With r2SCAN+rVV10, we obtain for SiMe3(OMe) adsorbed on Si(100)-(2×1), with one H on each dimer atom (associative (non-dissociative) adsorption at 0.85 nm⁻²) a shortest nonbonded O···H distance between adsorbate O and surface H of 2.46 Å and a largest Si-C bond length change upon adsorption of 0.012 Å.